First-principles data

Ga1 N1 (constrained to the AlN lattice) was studied in GW (G0W0 from PBE), where its computed VBM–CBM gap equals 3.6 eV. Experimentally, unstrained Ga1 N1 (wurtzite, P63mc) has a band gap of 3.39 eV (298 K).
In1 Mn2 Ni4 Sb1 [No. 166] (-0.5% (0001) biaxial strain) was studied in DFT (PBE), where its magnetic moment equals 1.0 μB per atom.
A sheet of WMoO6 (+1.2% biaxial strain in its plane) was studied in DFT (PBE), where its mean nearest-neighbour (NN) spacing equals 1.811 Å, its vertical distance between the top and bottom atoms equals 6.383 Å and its maximum first-shell bond length around tungsten equals 1.958 Å.
Within rev-vdW-DF2, As2 Cl2 Cr1 V1 [No. 187] (+0.5% uniaxial deformation along [11-20]) is found to have a spin polarization near the Fermi level of 27.22 % and an axial stress under uniaxial loading (tensile positive) of 0.521 GPa.